HfPd7Ge2 in I4/mmm / r2SCAN meta-GGA / shear elastic modulus: 61.6 GPa / Young's modulus (Y): 165 GPa / Poisson's ratio ν: 0.34 / calculated density: 11 g/cm^3 / B: 169 GPa / Ranganathan–Ostoja-Starzewski anisotropy index: 0.31
SrY5Se6 in No. 12 / r2SCAN+rVV10 / V_zz(Sr): -0.56 ×10²¹ V/m² / Sr-site field-gradient asymmetry parameter: 0.02 / magnitude of the Sr quadrupole coupling constant: 4.11 MHz / highest Sr NQR frequency: 0.684 MHz
C2H8N10 in No. 14 / r2SCAN+SOC / energy separation of the spin-split valence bands: 0.00 meV / spin-splitting parameter α of the valence band: 0.00 eV Å / conduction-band spin splitting Δ_c: 0.00 meV / conduction band spin splitting parameter α_c: 0.00 eV Å
Tl2BaTiS4 in No. 31 / r2SCAN+rVV10 / occupied Ti 3d band center relative to the valence band maximum: -2.20 eV / number of electrons in occupied 3p states per S atom: 4.8 / occupied S 3p band center relative to the valence band maximum: -2.01 eV